Within AM05, the (100) face of magnesium nickel oxide (MgNiO₃) in #62 (10.2 Å thick) is found to have a N(E) within ~0.2 eV of EF of 0.489 states/eV per atom. the Ru-Ir compound RuIr₃ in #123 was studied in mBEEF, where its N(E) within ~0.2 eV of EF equals 0.890 states/eV per atom and its average Fermi velocity equals 6.479 10⁵ m/s. The (100) face of tantalum niobium germanide (Ta₂NbGe₂) in #127 (3.4 Å thick) was studied in vdW-DF2, where its N(E) within ~0.2 eV of EF equals 1.247 states/eV per atom. Within DFT (LDA), a 2D slab of tantalum tin selenide (TaSnSe₄) in #12 (3 layers thick) is found to have a N(E) within ~0.2 eV of EF of 0.420 states/eV per atom.